[PBEsol ΔSCF on r²SCAN+rVV10 geometries] pristine Mo(110), surface Mo atom (bonded to 10 Mo, and to Cl of the adsorbate; level with the adsorbate-free surface's top heavy atom; one of 9 alike) beside reacted GeCl4 (split into Ge (on Mo) and 4 × Cl (on Mo)), at a coverage of 0.89/nm² (remark: its lab check passed, but had no case like this; other products may be lower): core-level Mo 3d5/2 binding energy (from the Fermi level, calibrated to one measured line) = 227.70 eV, core-level Mo 3d5/2 binding-energy shift (relative to the substrate's own line) = -0.20 eV
[HISS] alpha-quartz SiO₂, O-site C neighboring Cu in an interstitial position (C(O)–Cuᵢ), net spin moment: 2 μB for charge +1, 1 μB for charge 0 (remark: the spin is unsure; one vibration describes it poorly; such values missed their lab check): Huang Rhys factor (charge +1, from the geometry of charge 0) = 54, effective phonon energy (charge +1, along the +1/0 configuration coordinate) = 15 meV, Huang Rhys factor (charge 0, from the geometry of charge +1) = 86, effective phonon energy (charge 0, along the +1/0 configuration coordinate) = 13 meV, emission width at 0 K (electron capture at charge +1) = 0.53 eV, emission width at 0 K (hole capture at charge 0) = 0.49 eV
[rev-vdW-DF2] reaction HfH(NH2)(Cp)* → HfH(Cp)* + NH2* on Hf/N-terminated HfN(100) (remark: this method missed its lab check): activation barrier from the adsorbed reactant = 1.29 eV
[harmonic transition-state theory on r²SCAN+rVV10//rev-vdW-DF2] reaction Ir(cyclo[CCH2CH2CHCHCH2CH2CH])(MeCp)* → Ir(MeCp)* + cyclo[CCH2CH2CHCHCH2CH2CH]* on Ir(111) precovered with 5.0 O per nm², slab cell with a surface area of 1.61 nm² (remark: the same calculation in rev-vdW-DF2 missed its lab check on clean surfaces' barriers; an adsorbate's ring lies on the surface, and has nearly left its metal; only an estimate, as no saddle converged): log10 of the forward rate constant in s⁻¹ (200 °C) = -8.9, log10 of the forward rate constant in s⁻¹ (300 °C) = -5.0, log10 of the forward rate constant in s⁻¹ (400 °C) = -2.3